{"formula": "oxygen vacancy near the SiO₂/Si(110) interface", "case": "2.4 Å into the amorphous SiO2 from interface 1, at a site bonded to 2 Si", "xc": "TASK", "remark": "one site in one model; shallow levels aren't counted", "charge state stable for all Fermi levels in the Si band gap [e]": 0.00}
{"formula": "regular Si atom (as a self-trapping site) near the interface of HfO2/nitrided SiO2 on Si(001)", "case": "2.9 Å into the amorphous SiO2 from interface 3, the second interface of SiO2 with HfO2, at a site bonded to 4 O", "xc": "hybrid DFT (HSE06)", "remark": "one site in one model; shallow levels aren't counted", "charge state stable for all Fermi levels in the Si band gap [e]": 0.00}
{"formula": "Zr on Si's site near the interface of Hf0.5Zr0.5O2/SiO2 on Si(001)", "case": "0.4 Å into the amorphous SiO2 from interface 3, the second interface of SiO2 with Hf0.5Zr0.5O2, at a site bonded to 4 O", "xc": "hybrid DFT (HSE06)", "remark": "one site in one model; shallow levels aren't counted", "charge state stable for all Fermi levels in the Si band gap [e]": 0.00}
{"formula": "interstitial H near the HfO₂/Si(001) interface", "case": "0.7 Å into the amorphous HfO2 from interface 1, the upper (001) face of Si against HfO2, bonded to 1 O at charge +1, bonded to 1 Hf + 1 Si at charge -1", "xc": "DFT (r2SCAN)", "remark": "one site in one model; shallow levels aren't counted; its depth differs with its charge", "charge state stable for all Fermi levels in the Si band gap [e]": 1}
{"formula": "OH added to a Si dangling bond backed by two N and one O, near the interface between Si₂N₂O and the (001) face of Si", "case": "3.4 Å into the amorphous Si2N2O from interface 2", "xc": "HISS", "remark": "one site in one model; shallow levels aren't counted; a lower structure may be missing; the passivant also bonds to other atoms", "charge state stable for all Fermi levels in the Si band gap [e]": 0.00}
{"formula": "Si dangling bond (backed by two N and one O) with the Si replaced by Al, near the Si₄O₅N₂/Si(001) interface", "case": "4.1 Å into the amorphous Si4O5N2 from interface 1", "xc": "hybrid DFT (HSE06)", "remark": "one site in one model; shallow levels aren't counted", "charge state stable for all Fermi levels in the Si band gap [e]": 0.00}